DFT results

When Cl in an interstitial position in titanium monocarbide (TiC) in Fm$\bar{3}$m, #225 (Cl takes a site of C and pushes that atom out, under 1 bar of Cl2, if no compound forms) is calculated with PBEsol on rescaled r2SCAN geometries (remark: not checked against measurements; the lowest interstitial has a host atom off its site, which may take a high barrier to reach), the log10 of the solubility in Cl atoms per host atom (100 °C) is -49.3, the log10 of the solubility in Cl atoms per host atom (400 °C) is -29.0 and the log10 of the solubility in Cl atoms per host atom (800 °C) is -19.6. We ran r2SCAN+rVV10 on rescaled r2SCAN geometries on Cl at a vacancy trap site in niobium metal (Nb) in Im$\bar{3}$m, #229 (vacancies in equilibrium, under 1 bar each of HCl and H2, if no compound forms) (remark: not checked against measurements) and found that its log10 of the solubility in Cl atoms per host atom (100 °C) is -27.5, its log10 of the solubility in Cl atoms per host atom (400 °C) is -17.0 and its log10 of the solubility in Cl atoms per host atom (800 °C) is -12.0. We ran DFT-r2SCAN on Cl in an interstitial position in tantalum diboride (TaB$_2$) in P6/mmm, #191 (under 1 bar each of HCl and H2, if no compound forms) (remark: not checked against measurements; the real crystal is probably full of vacancies, unlike this ideal one; the small cell strains the interstitial, raising its energy) and found that its log10 of the solubility in Cl atoms per host atom (100 °C) is -170.3, its log10 of the solubility in Cl atoms per host atom (400 °C) is -96.9 and its log10 of the solubility in Cl atoms per host atom (800 °C) is -62.8.